Computed values

Ta2AsP (Imm2), +3% uniaxial strain along [010]
functional: r2SCAN
remark: doubtful: the average over energy may be far from the value at the Fermi level itself, and can even change the other way
density of states within about 0.2 eV of the Fermi level: 0.126 states/eV per atom

Mn7Pr3C2 (P-3m1)
functional: PBE
energy of formation: 0.09 eV/atom

BiBeLi (P4/nmm)
functional: PBE
hole mass (harmonic mean over directions): 0.157 m_e

NiSb2 (Pnnm), -0.8% biaxial strain in the (010) plane
functional: PBEsol
lowest optical phonon at the zone centre (negative if imaginary): 89.19 cm⁻¹